Computed values

rhombohedral MnPd12Cu6 intermetallic in R-3
functional: r2SCAN
elastic constant (C15): -23.4 GPa